Simulation summary

HgSe2Sn, isolated sheet, bilayer, 0° twist, Se atop Se
functional: HSE06+D3(BJ)
remark: doubtful
E_vac − E_VBM: 4.44 eV

LuNb2O8Y (space group No. 2), superlattice with 2/2 periodicity
functional: r²SCAN
remark: doubtful
electron effective mass: 1.71 mₑ

AlBeGaTe4 (space group No. 1), superlattice with 2/2 periodicity
functional: HSE
density ρ: 5.080 g/cm³
average nearest-neighbor distance: 2.515 Å
lattice parameter a: 7.191 Å
cell length b: 7.192 Å
lattice parameter c: 8.276 Å
average bond length from Al to its 4 closest atoms: 2.631 Å

Si3Ta2 (space group No. 12)
functional: GGA-PBEsol
formation enthalpy: -0.39 eV/atom

CdMgTe2 (space group No. 164), superlattice with 1/1 periodicity
functional: HSE
cell volume per atom: 27.3 Å³/atom

LaNi2Pb (space group No. 51)
functional: r²SCAN
theoretical E_gap: 0.00 eV

Cu6InSn (space group No. 187), superlattice with 1/1 periodicity
functional: SevenNet-0 (machine-learned potential)
Hill shear modulus: 17.10 GPa
Hill-averaged Young's modulus: 48.71 GPa
highest Gamma-point phonon wavenumber of the calculated cell: 216.9 cm-1
Poisson's ratio (Hill): 0.425
longitudinal wave velocity of the polycrystalline aggregate: 3.834 km s⁻¹
v_t (polycrystal): 1.388 km s⁻¹

Al2CuTi2 (space group No. 107)
functional: EAM (force field)
remark: doubtful: it relaxed to a cell whose proportions differ from the given one's by over 8%
elastic stiffness coefficient c44: 39.93 GPa
highest Gamma-point phonon wavenumber of the calculated cell: 278.2 cm-1
Poisson's ratio (Hill): 0.329
longitudinal wave velocity of the polycrystalline aggregate: 5.093 km s⁻¹
v_t (polycrystal): 2.569 km s⁻¹
elastic Debye temperature θ_D: 338.4 K

ZnGaPO (space group Pmc21)
functional: r²SCAN
density ρ: 4.834 g/cm³
average nearest-neighbor distance: 2.110 Å
lattice parameter a: 3.611 Å
cell length b: 5.945 Å
lattice parameter c: 5.828 Å
average bond length from Ga to its 2 closest atoms: 2.058 Å

CuLa2LiS2Sr2Te4 (space group No. 12), superlattice with 2/2 periodicity
functional: r²SCAN
density ρ: 5.228 g/cm³
average nearest-neighbor distance: 2.751 Å
lattice parameter a: 14.41 Å
cell length b: 4.404 Å
lattice parameter c: 21.99 Å
lattice parameter β (conventional cell): 90.11 deg

Eu2Zn4Si3Ge (space group Amm2)
functional: MGGAC
N(E) within ~0.4 eV of E_F: 0.430 states/eV per atom
spin polarization near E_F: 59.62 %
largest local magnetic moment (spin contribution): 6.544 Bohr magnetons

BSe, sheet, two layers, turned 180°, Se over B
functional: LDA
E_vac − E_VBM: 5.56 eV

Ge4HfTa4TiZr2 (space group No. 99), superlattice with 1/1 periodicity
functional: r²SCAN
density ρ: 10.84 g/cm³
average nearest-neighbor distance: 2.745 Å
lattice parameter a: 3.854 Å
lattice parameter c: 14.68 Å
average bond length from Hf to its 5 closest atoms: 2.792 Å
average bond length from Ti to its 5 closest atoms: 2.768 Å

HgS2Zn (space group No. 8)
functional: HSE
average bond length from Zn to its 4 closest atoms: 2.365 Å

AgLaO3 (space group No. 40)
functional: GGA-PBEsol
formation enthalpy: -1.92 eV/atom

MoRh2Ta (space group No. 123), superlattice with 2/2 periodicity
functional: r²SCAN
N(E) within ~0.4 eV of E_F: 0.670 states/eV per atom